Within r²SCAN+rVV10, BaAl2Te4 [P2/m] is found to have a bulk modulus of 27 GPa.
La$_2$Ti$_3$O$_9$ [C2/m, monoclinic] was studied in DFT (r2SCAN), where its bulk modulus equals 201 GPa.
L12 LuAl$_3$ was studied in DFT (r2SCAN), where its bulk modulus equals 89 GPa.
NaRhSn [P4/nmm, tetragonal] was studied in DFT (r2SCAN), where its bulk modulus equals 41 GPa.
Within r²SCAN+rVV10, Li$_2$Mg$_{22}$N$_7$F$_{25}$ [Pmm2, orthorhombic] is found to have a bulk modulus of 111 GPa.
Within DFT (r2SCAN), Dy$_2$Ru$_2$Sn [C2/c, monoclinic] is found to have a bulk modulus of 110 GPa.
ZrMoN [P4/nmm, tetragonal] was studied in r²SCAN+rVV10, where its bulk modulus equals 262 GPa.
Within r²SCAN+rVV10, Cu$_2$ZnSnTe$_2$Se$_2$ [C2, monoclinic] is found to have a bulk modulus of 60 GPa.